DFT results

compound & symmetry & theory & plasma energy ħω_p [eV] & rms band velocity at the Fermi level [×10⁵ m/s] & product of resistivity and mean free path [×10⁻¹⁶ Ω m²] & smallest intraband plasma frequency [eV] & plasma frequency along the direction where it is highest [eV] & product of bulk resistivity and mean free path (ρ$_{0λ}$) along the optimal axis [×10⁻¹⁶ Ω m²] \\
\hline
tetragonal NbHfSc$_2$O & P4/mmm, no. 123 & r²SCAN & 3.89 & 4.09 & 14.0 & 3.47 & 4.09 & 12.9 \\
tetragonal In$_8$Cu$_4$Y & I4/mmm, no. 139 & r²SCAN & 5.06 & 7.96 & 16.0 & 5.03 & 5.07 & 15.8 \\
Ca4Mg3Ag & P4/mmm & r²SCAN & 5.13 & 6.13 & 12.6 & 4.89 & 5.25 & 12.1 \\
monoclinic RhSc$_3$Si$_3$ & C2/m, no. 12 & r²SCAN & 2.42 & 2.82 & 25.2 & 2.26 & 2.59 & 22.1 \\